1. CoRu4Ga5 (#123): DFT (r2SCAN) resistivity–mean free path product along the worst axis 13.4 ×10⁻¹⁶ Ω m²